We ran RPBE on a (001)-oriented surface of scandium titanium cobalt silicide (ScTiCo2Si2) in P21/m and found that its RPBE-calculated nitrogen adsorption energy ΔE_N* is -0.74 eV.

We ran RPBE on a (201)-oriented surface of Tm2Ru2Sn intermetallic in P4/mbm and found that its RPBE-calculated nitrogen adsorption energy ΔE_N* is -1.04 eV.

When a (10-12)-oriented surface of protactinium zirconium nitride (Pa2ZrN3) in P-3m1 is calculated with RPBE, the RPBE-calculated nitrogen adsorption energy ΔE_N* is -1.00 eV.

We ran RPBE on ZrAl12 intermetallic in R-3 and found that its RPBE-calculated nitrogen adsorption energy ΔE_N* is -1.21 eV.

We ran RPBE on the (001) surface of Ca2Y8Th2C15 in P2/m and found that its RPBE-calculated nitrogen adsorption energy ΔE_N* is -1.14 eV.

We ran RPBE on a (001)-oriented Nb5C4H surface in I4/m and found that its RPBE-calculated nitrogen adsorption energy ΔE_N* is -0.18 eV.

When a (210)-oriented surface of titanium cobalt germanide (TiCoGe) in Pnma (slab: large) is calculated with RPBE, the RPBE-calculated nitrogen adsorption energy ΔE_N* is -0.75 eV.

We ran RPBE on a (10-10)-oriented surface of hafnium cobalt boride (HfCo3B2) in P6/mmm and found that its RPBE-calculated nitrogen adsorption energy ΔE_N* is -1.46 eV.

When a (121)-oriented Sr6PbGeO2 surface in Cmcm is calculated with RPBE, the RPBE-calculated nitrogen adsorption energy ΔE_N* is 0.30 eV.

When Sc6SiSe5 in C2/m is calculated with RPBE, the RPBE-calculated nitrogen adsorption energy ΔE_N* is -0.70 eV.

We ran RPBE on the (112) surface of Mg8Ni7RuRh8In8 in I-4m2 and found that its RPBE-calculated nitrogen adsorption energy ΔE_N* is -0.82 eV, its RPBE-calculated oxygen adsorption energy ΔE_O* is -0.63 eV and its nitrogen adsorption energy minus oxygen adsorption energy calculated with the RPBE functional is -0.19 eV.

When a (0001)-oriented surface of MoOs2Ir2 intermetallic in R-3m is calculated with RPBE, the RPBE-calculated nitrogen adsorption energy ΔE_N* is 0.31 eV, the RPBE-calculated oxygen adsorption energy ΔE_O* is 1.10 eV and the nitrogen adsorption energy minus oxygen adsorption energy calculated with the RPBE functional is -0.79 eV.

We ran RPBE on a (001)-oriented surface of calcium thorium silicide (CaThSi2) in C2/c and found that its RPBE-calculated nitrogen adsorption energy ΔE_N* is -1.12 eV.

We ran RPBE on a (001)-oriented La11Se8S8 surface in P-4 and found that its RPBE-calculated nitrogen adsorption energy ΔE_N* is 0.06 eV.

When a (111)-oriented surface of La2GaAl3 intermetallic in Fmmm is calculated with RPBE, the RPBE-calculated nitrogen adsorption energy ΔE_N* is -1.27 eV.

We ran RPBE on Y5GaSiS3 in Cm and found that its RPBE-calculated nitrogen adsorption energy ΔE_N* is -0.80 eV.

When the (10-10) surface of NiRh3 in P63/mmc is calculated with RPBE, the RPBE-calculated nitrogen adsorption energy ΔE_N* is -0.02 eV, the RPBE-calculated oxygen adsorption energy ΔE_O* is 0.59 eV and the nitrogen adsorption energy minus oxygen adsorption energy calculated with the RPBE functional is -0.61 eV.

We ran RPBE on the (110) surface of Li4SrMg4 in I4/mmm and found that its RPBE-calculated nitrogen adsorption energy ΔE_N* is -0.94 eV.

We ran RPBE on a (110)-oriented surface of Ru2ZrAl intermetallic in Fm-3m and found that its RPBE-calculated nitrogen adsorption energy ΔE_N* is -1.02 eV.

We ran RPBE on a (001)-oriented surface of barium copper silicide (Ba2Cu5Si2) in C2/m and found that its RPBE-calculated nitrogen adsorption energy ΔE_N* is 0.33 eV, its N2 adsorption energy (RPBE) is -0.32 eV and its difference in adsorption energy (N minus N2) calculated with the RPBE functional is 0.65 eV.

When scandium zirconium nitride (ScZr4N5) in I4/m is calculated with RPBE, the RPBE-calculated nitrogen adsorption energy ΔE_N* is 0.89 eV.

We ran RPBE on a (001)-oriented surface of Rh3Pd2Be3 intermetallic in P4/mmm (remark: relaxed again to a volume 9% larger than its try's) and found that its RPBE-calculated nitrogen adsorption energy ΔE_N* is -0.46 eV, its RPBE-calculated oxygen adsorption energy ΔE_O* is 0.54 eV and its nitrogen adsorption energy minus oxygen adsorption energy calculated with the RPBE functional is -1.00 eV.

We ran RPBE on a (116)-oriented surface of ScVGa4 intermetallic in I-4m2 and found that its RPBE-calculated nitrogen adsorption energy ΔE_N* is -1.00 eV.

When a (001)-oriented surface of Sr5In3 intermetallic in I4/mcm is calculated with RPBE, the RPBE-calculated nitrogen adsorption energy ΔE_N* is -0.58 eV.

We ran RPBE on a (100)-oriented surface of LaCo2Al3 intermetallic in Cmcm and found that its RPBE-calculated nitrogen adsorption energy ΔE_N* is -2.00 eV.

When a (100)-oriented surface of YNi4In intermetallic in F-43m is calculated with RPBE, the RPBE-calculated nitrogen adsorption energy ΔE_N* is -0.12 eV.

When the (010) surface of La2NiCu2 in Cmcm is calculated with RPBE, the RPBE-calculated nitrogen adsorption energy ΔE_N* is -1.01 eV.

When the (100) surface of Y4RhSe3 in I-43m is calculated with RPBE, the RPBE-calculated nitrogen adsorption energy ΔE_N* is -1.23 eV.

When the (101) surface of ZrCoSi in Pnma is calculated with RPBE, the RPBE-calculated nitrogen adsorption energy ΔE_N* is -1.35 eV.

When the (021) surface of Na2Ba9Sn3O4 in Cmmm is calculated with RPBE, the RPBE-calculated nitrogen adsorption energy ΔE_N* is -0.02 eV.

We ran RPBE on a (0001)-oriented surface of lithium zinc phosphide (Li6Zn2P) in P-3m1 and found that its RPBE-calculated nitrogen adsorption energy ΔE_N* is -0.50 eV.

We ran RPBE on the (111) surface of Fe22GaB6 in Fm-3m and found that its RPBE-calculated nitrogen adsorption energy ΔE_N* is -0.56 eV.